Lu2WO6 (space group I-42m)
functional: TASK
calculated Eg (direct): 5.137 eV

La3GaC (space group Pm-3m)
functional: GGA-PBEsol
heat of formation: -0.23 eV per atom

TaOs3 (space group Pm-3m)
functional: r2SCAN+rVV10
volume: 14.9 Å3/atom

Hf2TiTe3H6 (space group Cm)
functional: PET-MAD-S 1.6 (machine-learned potential)
highest phonon frequency at q = 0 for the cell used in the calculation: 1286 cm⁻¹
energy relative to the composition-weighted average of HfTeH2 and TiTeH2 in their R3m forms: -1.100 meV per atom